Computed values

bare NiAl(110), ordered monolayer of the thiol C11H24S (R-SH → RS* + ½ H2, R = undecyl), 3.46 molecules per nm², 2 per cell
functional: rev-vdW-DF2
remark: this kind of calculation missed its lab check
monolayer thickness (from the uncoated surface's top atom to the molecules', not counting H): 10.6 Å